Computed values

## amorphous WO3 with 4.1 OH per nm² (a model of tungsten's native oxide), reaction O-H* + Ru(tmm)(CO)3 → O-Ru(CO)3(tmm·H)* (Ru(tmm)(CO)3 = tricarbonyl(trimethylenemethane)ruthenium) at a full inhibitor layer of acetic acid (bound by AcOH + OH* → C2H3O2* + H2O; 3.4 per nm²), less one molecule per cell,, 1.46 nm² cell, gas at 10 Pa
transition-state theory on optB88-vdW//r²SCAN+rVV10 results
remark: not checked against measurements; from a constrained structure, not a true saddle; one patch of a glass that a learned potential made; with estimated vibrations
Arrhenius activation energy of the reaction from the adsorbed state (250 °C): 0.93 eV
log10 of the rate constant of the reaction from the adsorbed state in s⁻¹ (250 °C): 4.0
log10 of the reverse rate constant in s⁻¹ (250 °C): 5.1
log10 of the forward rate per site in s⁻¹, ignoring the reverse reaction (250 °C): -1.3

## Si0.5Ge0.5(100)-(2×1), with one Cl on each dimer atom, reaction Cl* + SiHCl3 → H* + SiCl4, 1.22 nm² cell, gas at 10 Pa
transition-state theory on r²SCAN+rVV10 results
remark: this method missed its lab check on sticking probabilities; one random arrangement of the alloy
Arrhenius activation energy of the reaction from the adsorbed state (250 °C): 1.70 eV
log10 of the prefactor of the reaction from the adsorbed state in s⁻¹ (250 °C): 11.6
log10 of the rate constant of the reaction from the adsorbed state in s⁻¹ (250 °C): -4.8
log10 of the reverse rate constant in s⁻¹ (250 °C): -7.1
log10 of the reaction probability per collision (250 °C): -19.2

## amorphous SiO2 dried to 1.4 free OH per nm², with strained Si atoms exposed, reaction SiMe3(NMe2) → SiMe3* + NMe2* (opening one of the surface's Si-O bonds; SiMe3(NMe2) = (dimethylamino)trimethylsilane), 1.45 nm² slab cell, gas phase at 10 Pa
transition-state theory on rev-vdW-DF2//r²SCAN+rVV10 results
remark: this method missed its lab check on sticking probabilities; a lower path may exist; an unconfirmed saddle; one patch of a glass that a learned potential made; the slab has a lower form; with estimated vibrations
Arrhenius activation energy of the reaction from the adsorbed state (250 °C): 0.97 eV
log10 of the rate constant of the reaction from the adsorbed state in s⁻¹ (250 °C): 5.5
log10 of the reverse rate constant in s⁻¹ (250 °C): -11.1
log10 of the reaction probability per collision (250 °C): -0.1

## amorphous Si3N4 with 4.3 NH2 and 4.3 NH per nm², reaction [C6H4N3]* + HfCl4 → Cl* + [C6H4N3]HfCl3 at a full inhibitor layer of benzotriazole (bound by benzotriazole + NH2* → C6H4N3* + NH3; 3.4 per nm²), 1.16 nm² cell, gas at 10 Pa
transition-state theory on ωB97M-V//r²SCAN+rVV10 results
remark: not checked against measurements; its edge-sharing tetrahedra may be unusually reactive; one patch of a glass that a learned potential made; the slab has a lower form; with estimated vibrations
Arrhenius activation energy of the reaction from the adsorbed state (250 °C): 1.72 eV
log10 of the rate constant of the reaction from the adsorbed state in s⁻¹ (250 °C): -5.8
log10 of the reverse rate constant in s⁻¹ (250 °C): -1.9
log10 of the rate constant of desorption of the gaseous product in s⁻¹ (250 °C): 12.5
log10 of the reaction probability per collision (250 °C): -16.0

## hydroxylated monoclinic ZrO2(-111) with 4.5 bridging OH nm⁻², reaction O-H* + HfCl4 → O-HfCl3* + HCl at a full inhibitor layer of butanal (bound by butanal + H* → C4H9O*; 3.0 per nm²), less one molecule per cell,, 1.33 nm² slab cell, gas phase at 10 Pa
transition-state theory on rev-vdW-DF2//r²SCAN+rVV10 results
remark: not checked against measurements; from a constrained structure, not a true saddle; the true top may be higher; with estimated vibrations
Arrhenius activation energy of the reaction from the adsorbed state (250 °C): 0.49 eV
log10 of the rate constant of the reaction from the adsorbed state in s⁻¹ (250 °C): 8.4
log10 of the reaction probability per collision (250 °C): 0.0

## bare TiN(100), reaction MoO2Br2 → MoO2Br* + Br* at a full inhibitor layer of bis(dimethylamino)dimethylsilane (bound by SiMe2(NMe2)2 → SiC4H12N* + C2H6N*; 1.1 per nm²), less one molecule per cell,, 1.78 nm² cell, gas at 10 Pa
transition-state theory on r²SCAN+rVV10 results
remark: not checked against measurements; its electronic state is in doubt; with estimated vibrations
Arrhenius activation energy of the reaction from the adsorbed state (400 °C): 0.78 eV
log10 of the prefactor of the reaction from the adsorbed state in s⁻¹ (400 °C): 13.2
log10 of the rate constant of the reaction from the adsorbed state in s⁻¹ (400 °C): 7.3
log10 of the reverse rate constant in s⁻¹ (400 °C): 10.9
log10 of the forward rate per site in s⁻¹, ignoring the reverse reaction (400 °C): 4.1

## bare W(110), reaction Mo(C6H6)2 → C12H11Mo* + H* (by C-H scission) at a full inhibitor layer of bis(dimethylamino)dimethylsilane (bound by SiMe2(NMe2)2 → SiC4H12N* + C2H6N*; 1.3 per nm²), 1.48 nm² cell, gas at 10 Pa
transition-state theory on optB88-vdW//r²SCAN+rVV10 results
remark: not checked against measurements; the inhibitors move aside, over an unknown barrier; with estimated vibrations
Arrhenius activation energy of the reaction from the adsorbed state (250 °C): 0.88 eV
log10 of the rate constant of the reaction from the adsorbed state in s⁻¹ (250 °C): 3.5
log10 of the reverse rate constant in s⁻¹ (250 °C): 7.8

## clean (111) surface of copper, reaction HfCp(NMe2)3 → C11H22HfN3* + H* (by C-H scission; HfCp(NMe2)3 = (cyclopentadienyl)tris(dimethylamido)hafnium) at a full inhibitor layer of butanethiol (bound by BuSH → C4H9S* + ½ H2; 6.1 per nm²), less one molecule per cell,, 1.48 nm² slab cell, gas phase at 10 Pa
transition-state theory on rev-vdW-DF2//r²SCAN+rVV10 results
remark: not checked against measurements; a surface atom is drawn up, over an unknown barrier; an unconfirmed saddle; with estimated vibrations
Arrhenius activation energy of the reaction from the adsorbed state (250 °C): 2.47 eV
log10 of the rate constant of the reaction from the adsorbed state in s⁻¹ (250 °C): -11.1
log10 of the reaction probability per collision (250 °C): -25.2

## amorphous Al2O3 film surface with an areal OH density of 7.2/nm², reaction O-H* + SiMe2(C2H4CF3)(NMe2) → O-SiMe2(C2H4CF3)* + HNMe2 (SiMe2(C2H4CF3)(NMe2) = (dimethylamino)dimethyl(3,3,3-trifluoropropyl)silane), 1.11 nm² slab cell, gas phase at 10 Pa
transition-state theory on ωB97M-V//r²SCAN+rVV10 results
remark: r2SCAN+rVV10 missed its lab check on sticking probabilities; a higher saddle may lie on the way; one patch of a glass that a learned potential made; the saddle covers only part of the step; the slab has a lower form
Arrhenius activation energy of the reaction from the adsorbed state (250 °C): 0.88 eV
log10 of the rate constant of the reaction from the adsorbed state in s⁻¹ (250 °C): 2.9
log10 of the reverse rate constant in s⁻¹ (250 °C): 12.5
log10 of the reaction probability per collision (250 °C): -4.3

## amorphous TiO2 film surface with an areal OH density of 4.1/nm², reaction [C6H6N]* + MoCl5 → Cl* + [C6H6N]MoCl4 at a full inhibitor layer of aniline (bound by aniline + OH* → C6H6N* + H2O; 2.7 per nm²), less one molecule per cell,, 1.46 nm² slab cell, gas phase at 10 Pa
transition-state theory on optB88-vdW//r²SCAN+rVV10 results
remark: not checked against measurements; from a constrained structure, not a true saddle; one patch of a glass that a learned potential made; the products lie above the transition state; with estimated vibrations
Arrhenius activation energy of the reaction from the adsorbed state (400 °C): 0.15 eV
log10 of the rate constant of the reaction from the adsorbed state in s⁻¹ (400 °C): 12.1
log10 of the reaction probability per collision (400 °C): 0.0

## amorphous HfO2 film surface with an areal OH density of 6.7/nm², reaction O-H* + HfCl4 → O-HfCl3* + HCl at a full inhibitor layer of 3-hexyne (bound by hexyne + H* → C6H11*; 2.5 per nm²), less one molecule per cell,, 1.19 nm² slab cell, gas phase at 10 Pa
transition-state theory on optB88-vdW//r²SCAN+rVV10 results
remark: not checked against measurements; one patch of a glass that a learned potential made; with estimated vibrations
Arrhenius activation energy of the reaction from the adsorbed state (250 °C): 0.35 eV
log10 of the rate constant of the reaction from the adsorbed state in s⁻¹ (250 °C): 9.7
log10 of the reverse rate constant in s⁻¹ (250 °C): 7.3
Arrhenius activation energy of desorption of the gaseous product (250 °C): 0.50 eV
log10 of the rate constant of desorption of the gaseous product in s⁻¹ (250 °C): 9.5
log10 of the reaction probability per collision (250 °C): 0.0

## amorphous Ta2O5 film surface with an areal OH density of 4.7/nm², reaction [C2H5O]* + MoO2Cl2 → Cl* + [C2H5O]MoO2Cl at a full inhibitor layer of ethanol (bound by EtOH + OH* → C2H5O* + H2O; 4.7 per nm²), 1.27 nm² slab cell, gas phase at 10 Pa
transition-state theory on r²SCAN+rVV10 results
remark: not checked against measurements; from a constrained structure, not a true saddle; one patch of a glass that a learned potential made; the products lie above the transition state; the slab has a lower form; with estimated vibrations
Arrhenius activation energy of the reaction from the adsorbed state (400 °C): 0.34 eV
log10 of the prefactor of the reaction from the adsorbed state in s⁻¹ (400 °C): 13.2
log10 of the rate constant of the reaction from the adsorbed state in s⁻¹ (400 °C): 10.7
log10 of the reaction probability per collision (400 °C): -1.7

## clean (0001) surface of ruthenium, reaction MoCl5 → MoCl4* + Cl* at a full inhibitor layer of (dimethylamino)trimethylsilane (bound by SiMe3(NMe2) → SiC5H14N* + ½ H2; 1.9 per nm²), less one molecule per cell,, 1.57 nm² slab cell, gas phase at 10 Pa
transition-state theory on rev-vdW-DF2//r²SCAN+rVV10 results
remark: not checked against measurements; its electronic state is in doubt; with estimated vibrations
Arrhenius activation energy of the reaction from the adsorbed state (400 °C): 0.58 eV
log10 of the rate constant of the reaction from the adsorbed state in s⁻¹ (400 °C): 8.8
log10 of the forward rate per site in s⁻¹, ignoring the reverse reaction (400 °C): 4.1

## amorphous MoO3 with an OH density of 4.1 nm⁻², as a model of native Mo oxide, reaction [C4H9S]* + HfCl4 → Cl* + [C4H9S]HfCl3 at a full inhibitor layer of butanethiol (bound by BuSH + OH* → C4H9S* + H2O; 4.1 per nm²), 1.46 nm² slab cell, gas phase at 10 Pa
transition-state theory on optB88-vdW//r²SCAN+rVV10 results
remark: not checked against measurements; from a constrained structure, not a true saddle; one patch of a glass that a learned potential made; the products lie above the transition state; with estimated vibrations
Arrhenius activation energy of the reaction from the adsorbed state (250 °C): 1.20 eV
log10 of the rate constant of the reaction from the adsorbed state in s⁻¹ (250 °C): 1.5
log10 of the reaction probability per collision (250 °C): -9.8

## clean (110) surface of molybdenum, reaction MoO2Cl2 → MoO2Cl* + Cl* at a full inhibitor layer of bis(dimethylamino)dimethylsilane (bound by SiMe2(NMe2)2 → SiC6H17N2* + ½ H2; 2.0 per nm²), 1.54 nm² slab cell, gas phase at 10 Pa
transition-state theory on optB88-vdW//r²SCAN+rVV10 results
remark: not checked against measurements; from a constrained structure, not a true saddle; the adsorbed precursor is ionized, so this holds only at about one per cell; the inhibitors move aside, over an unknown barrier; the top may be a constrained point on the way into the layer; with estimated vibrations
Arrhenius activation energy of the reaction from the adsorbed state (400 °C): 0.14 eV
log10 of the rate constant of the reaction from the adsorbed state in s⁻¹ (400 °C): 10.8

## clean (111) surface of platinum, reaction MoCl5 → MoCl4* + Cl* at a full inhibitor layer of acetylacetone (enol) (bound by Hacac → C5H7O2* + ½ H2; 2.4 per nm²), less one molecule per cell,, 1.67 nm² slab cell, gas phase at 10 Pa
transition-state theory on optB88-vdW//r²SCAN+rVV10 results
remark: not checked against measurements; its electronic state is in doubt; with estimated vibrations
Arrhenius activation energy of the reaction from the adsorbed state (400 °C): 0.34 eV
log10 of the rate constant of the reaction from the adsorbed state in s⁻¹ (400 °C): 10.7
log10 of the forward rate per site in s⁻¹, ignoring the reverse reaction (400 °C): 4.1